| compound | symmetry | system | theory | remark | result |
|---|---|---|---|---|---|
| Fe2SnBiO6 | R3 | Ru substituting for Fe (3-fold site), 1 in 8 | r2SCAN | not the ground state | lattice constant a 5.454 Å; lattice constant c 14.19 Å; mean distance from the doped site to its 3 nearest neighbours 2.062 Å; change in volume per atom -0.367 % |
| Ge3Hf3Ni2 | #63 | - | r2SCAN | - | lattice constant a 3.896 Å; lattice constant b 9.902 Å; lattice constant c 13.17 Å |
| Al2Cu4ScZn | #123 | silicon replacing aluminum (8-fold site), substituted fraction x = 1/8 | r2SCAN | - | lattice constant a 4.183 Å; lattice constant c 6.290 Å; mean distance from the doped site to its 8 nearest neighbours 2.498 Å; change in volume per atom -0.491 % |
| γ2-Al8Mn5 | - | magnesium replacing manganese (next to 6 Al and 6 Mn), substituted fraction x = 1/10 | r2SCAN | - | lattice constant a 13.00 Å; lattice constant c 7.919 Å; mean distance from the doped site to its 12 nearest neighbours 2.812 Å; change in volume per atom 3.522 % |
| Cd2Mg2SeTe3 | #160 | mercury replacing cadmium (next to 4 Te), substituted fraction x = 1/8 | r2SCAN | - | lattice constant a 4.533 Å; lattice constant c 44.18 Å; mean distance from the doped site to its 4 nearest neighbours 2.829 Å; change in volume per atom 0.057 % |
| SeTeY2 | #99 | bromine replacing tellurium, substituted fraction x = 1/8 | r2SCAN | - | lattice constant a 4.116 Å; lattice constant c 6.278 Å; mean distance from the doped site to its 6 nearest neighbours 3.030 Å; change in volume per atom -0.971 % |
| Al2Ga5InN8 | #115 | sulfur replacing nitrogen (next to 1 Al and 3 Ga), substituted fraction x = 1/16 | r2SCAN | - | lattice constant a 6.500 Å; lattice constant c 4.596 Å; mean distance from the doped site to its 4 nearest neighbours 2.306 Å; change in volume per atom 4.631 % |
| AuNi2Sn2 | #156 | - | r2SCAN | - | lattice constant a 4.287 Å; lattice constant c 5.310 Å |
| Bi2Sb2Te3 | R-3m | Pb substituting for Bi, 1 in 8 | r2SCAN | - | lattice constant a 4.369 Å; mean distance from the doped site to its 3 nearest neighbours 3.087 Å; change in volume per atom -0.730 % |
| As3MnRh6Si | #187 | - | r2SCAN | - | lattice constant a 7.207 Å; lattice constant c 3.601 Å |
| TiW4Si10 | I4/mmm | Cr substituting for W (site 1 of 2), 12.5% Cr | r2SCAN | - | lattice constant a 3.192 Å; lattice constant c 39.33 Å; mean distance from the doped site to its 10 nearest neighbours 2.572 Å; change in volume per atom -1.100 % |
| Al4La2Pd3Pt | #115 | gallium replacing aluminum (site 2 of 3), substituted fraction x = 1/16 | r2SCAN | - | lattice constant a 4.393 Å; lattice constant c 10.19 Å; mean distance from the doped site to its 4 nearest neighbours 2.576 Å; change in volume per atom -0.037 % |
| SZn | #8 | - | HSE06 | - | lattice constant a 6.641 Å; lattice constant b 3.834 Å; lattice constant c 15.85 Å |
| Pt4Pd3Al | C2/m | In substituting for Al, 1 in 4 | r2SCAN | - | lattice constant a 5.553 Å; lattice constant b 5.553 Å; lattice constant c 8.272 Å; mean distance from the doped site to its 12 nearest neighbours 2.788 Å; change in volume per atom 1.283 % |
| antifluorite CMg2 | - | selenium replacing magnesium, 6.25% Se doping | HSE06 | - | lattice constant a 5.519 Å; mean distance from the doped site to its 4 nearest neighbours 2.396 Å; change in volume per atom 5.072 % |
| rock-salt ScN | Fm-3m | La substituting for Sc, 1 in 16 | r2SCAN | - | lattice constant a 4.561 Å; mean distance from the doped site to its 6 nearest neighbours 2.413 Å; change in volume per atom 4.258 % |